Simulation summary

## H interstitial in amorphous InGaZnO4, charge -1, H bonded to an O whose neighbours are Zn at 2.06 Å, Zn at 2.07 Å, In at 2.24 Å, next O at 2.42 Å from the H
r2SCAN meta-GGA results
remark: a learned potential made the glass; this method's wavenumbers just missed their lab check
calculated harmonic O-H stretch frequency: 3688 cm-1
oxygen–hydrogen bond length: 0.969 Å
net Bader charge of H: 0.59 e